DFT results

With transition-state theory on ωB97M-V//r2SCAN+rVV10, we obtain for bis(cyclopentadienyl)dimethylhafnium adsorbed on a full inhibitor layer of (dimethylamino)trimethylsilane (bound by SiMe3(NMe2) + H* → SiC3H9* + C2H7N; 2.8 per nm²) on amorphous SiO2 with 4.1 OH/nm² (1.45 nm² supercell, gas pressure 10 Pa) (remark: not checked against measurements; one patch of a glass that a learned potential made; the slab has a lower form; with estimated vibrations) a log10 of the equilibrium fractional coverage by the intact molecule at 250 °C, ignoring reactions of -8.0.
With transition-state theory on rev-vdW-DF2//r2SCAN+rVV10, we obtain for 2,2,6,6-tetramethyl-3,5-heptanedione (enol) adsorbed on bare TiN(100) (1.78 nm² cell, gas at 10 Pa) (remark: not checked against measurements) a log10 of the equilibrium fractional coverage by the intact molecule at 250 °C, ignoring reactions of 0.0.
Calculations on tricarbonyl(trimethylenemethane)ruthenium adsorbed on a full inhibitor layer of (dimethylamino)trimethylsilane (bound by SiMe3(NMe2) + H* → SiC3H9* + C2H7N; 2.0 per nm²), less one molecule per cell, on β-Si3N4(0001) with 6.0 × 10¹⁴ cm⁻² OH and 6.0 × 10¹⁴ cm⁻² NH (1.50 nm² supercell, gas pressure 10 Pa) with transition-state theory on rev-vdW-DF2//r2SCAN+rVV10 (remark: not checked against measurements; the slab has a lower form; with estimated vibrations) yield a log10 of the equilibrium fractional coverage by the intact molecule at 250 °C, ignoring reactions of -9.0.
With transition-state theory on r2SCAN+rVV10, we obtain for HfI4 adsorbed on a full inhibitor layer of butanethiol (bound by BuSH → C4H9* + S* + ½ H2; 2.7 per nm²) on clean W(110) (1.48 nm² supercell, gas pressure 10 Pa) (remark: not checked against measurements; with estimated vibrations) a log10 of the equilibrium fractional coverage by the intact molecule at 250 °C, ignoring reactions of -8.2.
Calculations on Si3H8 adsorbed on amorphous Al2O3 with 7.2 OH/nm² (1.11 nm² supercell, gas pressure 10 Pa) with transition-state theory on r2SCAN+rVV10 (remark: not checked against measurements; includes a surface proton's move; one patch of a glass that a learned potential made; the slab has a lower form) yield a log10 of the equilibrium fractional coverage by the intact molecule at 250 °C, ignoring reactions of -6.1.
Calculations on bis(acetylacetonato)dicarbonylruthenium adsorbed on a full inhibitor layer of aniline (bound by aniline → C6H6N* + ½ H2; 1.9 per nm²), less one molecule per cell, on clean Ru(0001) (1.57 nm² supercell, gas pressure 10 Pa) with transition-state theory on r2SCAN+rVV10 (remark: not checked against measurements; with estimated vibrations) yield a log10 of the equilibrium fractional coverage by the intact molecule at 250 °C, ignoring reactions of 0.0.
With transition-state theory on rev-vdW-DF2//r2SCAN+rVV10, we obtain for MoCl5 adsorbed on a full inhibitor layer of 2,2,6,6-tetramethyl-3,5-heptanedione (enol) (bound by Hthd → C11H19O2* + ½ H2; 1.3 per nm²), less one molecule per cell, on clean Mo(110) (1.54 nm² supercell, gas pressure 10 Pa) (remark: not checked against measurements; its electronic state is in doubt; with estimated vibrations) a log10 of the equilibrium fractional coverage by the intact molecule at 400 °C, ignoring reactions of 0.0.
Calculations on (cyclopentadienyl)tris(dimethylamido)hafnium adsorbed on a full inhibitor layer of trichloro(propyl)silane (bound by Si(nPr)Cl3 → SiC3H7Cl2* + Cl*; 2.0 per nm²), less one molecule per cell, on clean Cu(111) (1.48 nm² supercell, gas pressure 10 Pa) with transition-state theory on optB88-vdW//r2SCAN+rVV10 (remark: not checked against measurements; the inhibitors move aside, over an unknown barrier; with estimated vibrations) yield a log10 of the equilibrium fractional coverage by the intact molecule at 250 °C, ignoring reactions of -0.3.